First-principles data

compound & case & method & remark & Ge 2p binding energy shift relative to defect-free bulk in the initial-state approximation (single atom 4.9 Å from the defect centre) [eV] \\
\hline
Ge & N–F defect pair (N_Ge–Fᵢ), 0 charge state, lattice parameters fixed at experimental values & r2SCAN & such values missed their lab check; one k-point can split like atoms by about 0.3 eV & -0.10 \\